At the r2SCAN ΔSCF on r2SCAN+rVV10 geometries level, a C atom (in C2H6Al; bonded to 3 H and Al; one of 2 alike) of reacted AlMe3 (split into C2H6Al (on F) and CH3 (on Al)) on amorphous Al2O3 bearing 7.2 fluorine atoms per square nanometer (coverage 0.90 per nm²) (remark: not checked against measurements; one small patch, and a learned potential made the glass; the surface is metastable, as it has a lower form; other products may be lower) shows a C 1s photoelectron binding-energy shift ΔEb, taking C bonded to 3 H and Al in gaseous (CH3)3Al as zero of 0.31 eV, a C 1s core-level shift in the initial-state approximation, referenced to C bonded to 3 H and Al in gaseous Al(CH3)3 of 1.18 eV and a final-state (screening) part of the C 1s shift (relative to C bonded to 3 H and Al in gaseous AlMe3) of -0.87 eV.